Computed values

r²SCAN-D4//ωB97X-D3(BJ) gives the polar dissociation of an isolated ZrCl$_{3}$(O$_{2}$CH) molecule to ZrCl$_{2}$(O$_{2}$CH)⁺ and Cl⁻ by electron impact (remark: not checked against measurements) a thermodynamic threshold (T = 0 K) of 8.19 eV. transition-state theory on rev-vdW-DF2//r²SCAN+rVV10 (no better than guessing on published processes) predicts that the initial uptake of Mo(CO)6 after the inhibitor pivalic acid (100 Pa; a full layer wherever it stays) on clean Mo(110) vs. a-Si$_{3}$N$_{4}$, σ(NH$_{2}$) = 4.3 nm⁻², σ(NH) = 4.3 nm⁻² (precursor partial pressure 10 Pa) (remark: this method missed its lab check on sticking probabilities; first steps on ideal surfaces, not a film's selectivity; one patch of a glass that a learned potential made; the limits are for a further step that takes 1 s or no time; the slab has a lower form; this approach missed its lab check on selectivity; uptake on Mo(110) is rough; uptake on Si3N4 is rough) has a lower bound on the orders of magnitude by which uptake is faster on Mo(110) than on Si$_{3}$N$_{4}$ at 150 °C of -5.4 and an orders of magnitude by which uptake on Mo(110) is faster than on Si$_{3}$N$_{4}$ at 150 °C, upper limit of 5.6. ωB97M-V/SMD//B3LYP-D4 predicts that the aqueous cleavage of the Si-O bond of Si(CH3)(OH)2-OSiH3 (a cluster model of a low-k organosilicate) by water (helped by H2PO4⁻) (3 added explicit waters, c(etchant) = 1 mol/L, along the associative path) (remark: this method missed its lab check) has a gas-phase electronic term ΔE‡_gas of the Gibbs energy of activation at 25 °C of -49.0 kJ/mol, a ΔΔG‡_solv (continuum model, 25 °C) of 66.8 kJ/mol, a zero-point component ΔE$_{ZPE}$ of the Gibbs activation energy at 25 °C of 8.0 kJ/mol, a thermal enthalpy term in the activation free energy at 25 °C of -1.6 kJ/mol and an entropic barrier −TΔS‡ at 25 °C of 57.5 kJ/mol. ωB97X-D3(BJ) predicts that the gas-phase protolysis Ir(MeCp)(chd) + HCOOH → Ir(HCOO)(chd) + MeCpH (MeCpH: 1-methylcyclopentadiene, chd: 1,3-cyclohexadiene) has a length of the newly formed Ir–O bond in the first product of 2.16 Å, an Ir-O Mayer BO (bond formed, product 1) of 0.81, a Hirshfeld partial charge on the Ir atom of the first product of 0.19 e, a length of the new hydrogen–carbon bond in the second reaction product of 1.11 Å and a MBO(H–C) for the new bond in the second product of 0.92. ωB97M-V//r²SCAN+rVV10 predicts that trichloro(cyclopentadienyl)hafnium adsorbed on a-HfO$_{2}$ slab with 6.7 surface OH per nm² (surface cell area 1.19 nm²) (remark: not checked against measurements; one patch of a glass that a learned potential made) has an E$_{ads}$ of the molecule (negative = bound) of -2.57 eV. LAK + Boltzmann transport with a constant relaxation time gives BaGeZn (P6$_{3}$/mmc) (after r2SCAN structural relaxation) (remark: the same calculation in r2SCAN missed its lab check on Hall coefficients for a constant mean free path; the mean Hall coefficient's sign depends on the scattering that is assumed; so anisotropic that a polycrystal's value can lie far from the mean) a low-field ordinary Hall constant at 295 K for a field applied along the a direction (positive if hole-like) of -6.66 ×10⁻¹⁰ m³/C, a R$_{H}$ (ordinary, B → 0, B ∥ c, T = 295 K, negative if electron-like) of 96.7 ×10⁻¹⁰ m³/C and an orientationally averaged weak-field ordinary Hall coefficient at 295 K of 27.8 ×10⁻¹⁰ m³/C. rev-vdW-DF2 predicts that the band of the C-H stretch of CH bonded to two C and Hf (5 modes per cell) at the reacting site after the step O-H* + HfCp(NMe2)3 → O-Hf(C5H5)(NMe2)2* + HNMe2 on α-cristobalite SiO2(101) with 4.9 single silanols per nm² (1.6 nm² cell) (remark: not checked against measurements; the product may have lower forms) has a surface-normal component of the infrared intensity per cell of 4.7 km/mol. HSE06+rVV10 on r²SCAN+rVV10 geometries gives one Zr atom on free-standing pristine monolayer 1H-MoSe2 (remark: the same calculation in r2SCAN+rVV10 missed its lab check; a lower state that displaces an atom of the sheet isn't counted) a depth of the deepest binding site below the free-atom energy (positive if bound) of 4.09 eV. B2GP-PLYP-D3(BJ)//ωB97X-D3(BJ) predicts that the gas-phase dissociation Ge(OH)(acac) → Ge(OH) + acac (acac: acetylacetonato) (remark: not checked against measurements) has a 0 K bond dissociation energy of 4.21 eV. scalar-relativistic r²SCAN predicts that a pair of neutral Cl and I atoms in vacuum (lowest electronic state found, unrestricted calculation) (remark: spin-contaminated, so the true ground state's may differ) has an excess of α over β electrons at an interatomic distance of 0.3 Å of 2. B3LYP-D4/C-PCM gives the first saddle point along the Si–Ge bond-breaking path for SiH(OH)$_{2}$-GeH$_{3}$ (SiGe cluster model) + H2O in the aqueous phase (3 further explicit waters, in pure water, associative path; at this point: Si-O forms) a length of the Si–Ge bond to the leaving group of 2.393 Å, an imag. freq. (abs. value) of 82 cm⁻¹, a length of the partially formed Si-O bond of 2.228 Å and an angle between the incoming and leaving groups at the reaction center of 84 deg. harmonic transition-state theory on r²SCAN+rVV10//rev-vdW-DF2 gives N$_{2}$O* → N$_{2}$* + O* on Ir(111) (remark: the same calculation in rev-vdW-DF2 missed its lab check on barriers) a log10 of the rate constant of the forward reaction in s⁻¹ at 200 °C of 12.7, a log10 of the rate constant of the forward reaction in s⁻¹ at 300 °C of 12.8, a log10 of the rate constant of the forward reaction in s⁻¹ at 400 °C of 12.9, a log10 of the reverse rate constant in s⁻¹ at 300 °C, per site at unit coverages of -9.4 and a log10 of the reaction probability per incident gas molecule at 300 °C of 0.0.